compound & symmetry & case & theory & remark & result & experiment \\
\hline
B3 zirconium carbide & - & - & PBEsol & - & density 5.341 g/cm³; mean distance to the nearest neighbour 2.184 Å; lattice constant a 5.045 Å; mean distance from the Zr site to its 4 nearest neighbours 2.184 Å & ZrC (fcc, Fm-3m): density = 6.7 g/cm³ \\
cubic BePt$_2$Si & Fm$\bar{3}$m & - & PBEsol & - & volume 13 Å³ per atom & - \\
tetragonal ordered Cd$_{0.5}$Hg$_{0.5}$Te & P$\bar{4}$m2 & - & MACE-MPA-0 (machine-learned potential) & - & volume 37 Å³ per atom & - \\
trigonal GeSSe & P3m1 & - & PBE+D3(BJ) & - & bulk modulus 39 GPa & - \\
monoclinic Ge$_4$NiPd$_2$Zr & Pm & - & PBEsol & - & volume 16 Å³ per atom & - \\
tetragonal CoFe$_5$NiPt & P4/mmm & - & PBEsol & - & volume 12 Å³ per atom & - \\
hexagonal ordered Ta$_{0.4}$Nb$_{0.6}$N & P$\bar{6}$m2 & ε$_{biax}$ = +1.6% in the (0001) plane, all other strains zero & PET-OMat-S (machine-learned potential) & - & energy relative to the unstrained cell 13.34 meV/atom; mean in-plane stress, positive in tension 11.65 GPa & - \\
HfSe2 & P21/c & - & r2SCAN & - & lowest optical phonon at the zone centre (negative if imaginary) 51.51 cm⁻¹ & - \\
La2YScO6 & P3m1 & - & PBE & - & hole mass (harmonic mean over directions) 2.704 m_e & - \\
cubic Fe$_5$O$_8$Zn & F$\bar{4}$3m & ε_[111] = -0.5%, uniaxial & MACE-MPA-0 (machine-learned potential) & not the ground state & volume 12 Å³ per atom & - \\
W4SeS7 & R3m & +0.5% biaxial strain in the (0001) plane & HSE06@PBE & - & calculated smallest direct gap 2.103 eV & - \\
tetragonal Bi$_2$I$_2$OS & P$\bar{4}$m2 & - & rev-vdW-DF2 & - & mean electron mass 0.20 electron masses & - \\
hexagonal AgIn & P$\bar{6}$m2 & +1.5% isotropic strain within the (0001) plane & PBE & - & density of states within about 0.2 eV of the Fermi level 0.295 states/eV per atom; mean Fermi velocity 11.37 10⁵ m/s; mean in-plane stress, positive in tension 0.955 GPa & - \\
monoclinic Mo$_2$Te$_8$VW & Pm & - & LDA & doubtful: it includes the strain energy of another functional's geometry & energy of formation -0.2 eV per atom & - \\
tetragonal Al$_2$LiNaSe$_4$ & P4/mmm & cell parameters taken from NaLiSc$_2$Se$_4$ & PET-OMAD-S (machine-learned potential) & - & elastic constant C44 27.85 GPa & - \\
Al2PSb & P4/mmm & - & PET-MAD-S 1.6 (machine-learned potential) & - & shear modulus (Hill average) 41.90 GPa; Young's modulus (Hill average) 107.0 GPa; elastic constant C11 131.9 GPa; elastic constant C12 66.77 GPa; elastic constant C13 40.05 GPa; elastic constant C33 161.8 GPa & - \\